Calculated properties

Task: estimate the PBEsol+DMFT at 600 K with a fixed double counting result for VSi₂P₄ (space group #160) (double counting: fixed, bands: pbesol, kelvin: 600).
Answer: magnetic-ion character at the poorer band edge in DMFT, set to 0 if gapless or if a wide band determines the gap 0.00 %

Task: estimate the r2SCAN+U result for Ni3MoO6 (space group C2/m).
Answer: calculated Eg^dir 1.49 eV

Q: What does DFT (r2SCAN) give for CaGeO3 perovskite (space group Pnma)?
A: The magnetic moment per atom is 0.00 μB/atom.

Q: What does DFT (r2SCAN) give for K3Sr5Nb4V4O24 (space group C2)?
A: The formation enthalpy is -2.95 eV/atom.

Task: estimate the DFT (r2SCAN) result for TiPd₅Se (space group #123).
Answer: bulk elastic modulus 142 GPa

Q: What does r2SCAN+U give for MnFe₃F₁₀ (space group #13)?
A: The magnetic moment per atom is 0.00 μB/atom.

Task: estimate the r2SCAN+U result for a (100)-oriented MnFe₆In₃GaTiO₁₈ surface (space group #34).
Answer: specific surface energy 1.26 J m-2

Q: What does r2SCAN+rVV10 give for Cr₂GeTe₃ (space group #187)?
A: The magnetic moment per atom is 1.33 μB/atom.